Task: estimate the PBEsol on HSE06 geometries result for interstitial W in monoclinic HfO2 [P21/c] (charge +1, spin 1/2, about C1 symmetry, nucleus: Hf with 7 O at 2.10 to 2.26 Å and 1 W at 2.84 Å, 2.84 Å from the atom with the most spin) (remark: hardly checked against measurements for such a metal; the isotropic part lacks core polarization).
Answer: isotropic component of the ¹⁷⁷Hf hyperfine tensor -4.72 MHz and ¹⁷⁷Hf anisotropic hyperfine parameter b (A∥ = a + 2b) -0.52 MHz